Task: estimate the DFT-r2SCAN result for the (110) face of O5Si2Sr (space group Cmce) (top layer half a plane of Si2O4, then SrSiO3, SrSiO3 and Si2O4, from the bulk band edges).
Answer: electron affinity 1.7 eV

Q: What does DFT-HSE06 give for the (011) face of stranskiite (As2CuO8Zn2) (top layer Zn, then O, from the bulk band edges)?
A: The electron affinity is 4.0 eV.

Task: estimate the r2SCAN+rVV10 result for the (001) face of niobium tetrachloride (space group C2/m) (top layer 2 Cl, then Cl, from the bulk band edges).
Answer: electron affinity 5.6 eV

Q: What does DFT-r2SCAN give for the (0001) surface of SrBi2O6 (space group P-31m) (ending in half a plane of Sr over 3 O, from the bulk band edges)?
A: The electron affinity is 4.0 eV.

Task: estimate the r2SCAN+rVV10 result for the (10-110) surface of TlNdTe2 (space group R-3m) (ending in Te over TlNd, from the bulk band edges) (remark: 4f levels left out).
Answer: electron affinity 3.6 eV

Q: What does r2SCAN+rVV10 give for the (111) surface of Cs2GeCl6 (space group Fm-3m) (ending in Cs over 3 Cl, from the bulk band edges)?
A: The electron affinity is 4.3 eV.

Q: What does DFT-HSE06 give for the (10-110) face of Sb2SnTe4 (space group R-3m) (top layer Te, then Sb, from the bulk band edges)?
A: The electron affinity is 4.0 eV.

Q: What does DFT-r2SCAN give for the (101) face of Ag2Cu2O3 (space group I41/amd) (top layer 2 O, then AgCu3, from the bulk band edges)?
A: The electron affinity is 4.8 eV.

Q: What does DFT-r2SCAN give for the (110) face of GaO6Y3 (space group Cmc21) (top layer O, then Y, from the bulk band edges)?
A: The electron affinity is 1.2 eV.

Q: What does DFT-HSE06 give for the (110) face of GeS2Se2Sr2 (space group Ama2) (top layer Se, then S, from the bulk band edges)?
A: The electron affinity is 3.6 eV.

Q: What does DFT-HSE06 give for the (100) face of Mn2O5Sr2 (space group Pbam) (top layer O (out of SrO), then Mn, Sr (out of SrO) and O, from the bulk band edges)?
A: The electron affinity is 1.7 eV.

Task: estimate the DFT-HSE06 result for the (010) surface of CdZnSe2 (space group Pmn21) (ending in Zn over Se, from the bulk band edges).
Answer: electron affinity 4.4 eV